Calculated properties

## TiInCuSe3 (P2_1/m)
r2SCAN results
PDOS(E_F) of copper 3d orbitals per eV per atom of Cu: 0.005
PDOS(E_F) of indium 5s orbitals per eV per atom of In: 0.011
PDOS(E_F) of indium 5p orbitals per eV per atom of In: 0.006
PDOS(E_F) of titanium 3d orbitals per eV per atom of Ti: 0.17
PDOS(E_F) of selenium 4p orbitals per eV per atom of Se: 0.014

## Pd2Nb5Ta4 (P-1)
r2SCAN results
PDOS(E_F) of tantalum 5d orbitals per eV per atom of Ta: 0.80
PDOS(E_F) of niobium 4d orbitals per eV per atom of Nb: 0.81
PDOS(E_F) of palladium 4d orbitals per eV per atom of Pd: 0.37

## C28H18Eu2N4O16S2 (P-1)
r2SCAN+rVV10 results
PDOS(E_F) of sulfur 3p orbitals per eV per atom of S: 0.001

## NpEuBa2O6 (P-1)
r2SCAN+U results
PDOS(E_F) of barium 5d orbitals per eV per atom of Ba: 0.014
PDOS(E_F) of europium 5d orbitals per eV per atom of Eu: 0.003
PDOS(E_F) of europium 4f orbitals per eV per atom of Eu: 4.76
PDOS(E_F) of neptunium 6d orbitals per eV per atom of Np: 0.011
PDOS(E_F) of neptunium 5f orbitals per eV per atom of Np: 0.23
PDOS(E_F) of oxygen 2p orbitals per eV per atom of O: 0.032

## TbAgAs2 (Pnma)
r2SCAN results
PDOS(E_F) of terbium 5d orbitals per eV per atom of Tb: 0.085
PDOS(E_F) of silver 4d orbitals per eV per atom of Ag: 0.031
PDOS(E_F) of arsenic 4s orbitals per eV per atom of As: 0.012
PDOS(E_F) of arsenic 4p orbitals per eV per atom of As: 0.15

## Pd5HfAs (P4/mmm)
r2SCAN results
PDOS(E_F) of hafnium 5d orbitals per eV per atom of Hf: 0.38
PDOS(E_F) of palladium 4d orbitals per eV per atom of Pd: 0.23
PDOS(E_F) of arsenic 4s orbitals per eV per atom of As: 0.13
PDOS(E_F) of arsenic 4p orbitals per eV per atom of As: 0.58

## AgMg2Ca8 (C2/m)
r2SCAN results
PDOS(E_F) of calcium 3d orbitals per eV per atom of Ca: 0.98
PDOS(E_F) of silver 4d orbitals per eV per atom of Ag: 0.027

## MnCuLa2S5 (Cmc2_1)
r2SCAN results
PDOS(E_F) of lanthanum 5d orbitals per eV per atom of La: 0.10
PDOS(E_F) of lanthanum 4f orbitals per eV per atom of La: 0.024
PDOS(E_F) of copper 3d orbitals per eV per atom of Cu: 0.58
PDOS(E_F) of manganese 3d orbitals per eV per atom of Mn: 0.53
PDOS(E_F) of sulfur 3p orbitals per eV per atom of S: 0.33